{"formula": "BaSrTiNbO6", "sg": "F-43m", "case": "on the lattice of BaSrZrNbO6", "xc": "PBEsol", "electron-phonon interaction constant lambda": 0.262, "electronic mean free path at room temperature [nm]": 7.582}
{"formula": "CaMnCr4Se8", "sg": "F-43m", "case": "+0.5% uniaxial strain along [111]", "xc": "r2SCAN+rVV10", "magnetic moment [μ_B/atom]": 1.21}
{"formula": "Ga2AlIn2P4As", "sg": "No. 8", "xc": "r2SCAN", "average distance between Al and its 4 nearest neighbours [Å]": 2.389, "average distance between Ga and its 4 nearest neighbours [Å]": 2.398}
{"formula": "Sr2Mn2OTe2F2", "sg": "I4/mmm", "xc": "LDA", "remark": "doubtful: it includes the strain energy of another functional's geometry", "enthalpy of formation [eV per atom]": -2.00}
{"formula": "InPd3Pt4", "sg": "No. 139", "case": "at the lattice parameters of Pt4Pd3Al", "xc": "HSE06", "DOS near EF (about ±0.2 eV) [states/eV per atom]": 0.805}
{"formula": "magnesium gallium oxide", "sg": "No. 63", "xc": "SevenNet-0 (machine-learned potential)", "average volume per atom [Å3/atom]": 9.7}
{"formula": "CoTi3", "sg": "No. 71", "case": "+4.5% [100]/[001] shear strain", "xc": "r2SCAN", "DOS near EF (about ±0.2 eV) [states/eV per atom]": 1.091, "Fermi velocity averaged over the Fermi surface [10⁵ m/s]": 2.544, "strain energy [meV/atom]": 6.294, "τ_shear [GPa]": 3.006}
{"formula": "PtPdSi2", "sg": "No. 26", "xc": "r2SCAN+rVV10", "enthalpy of formation [eV per atom]": -0.61}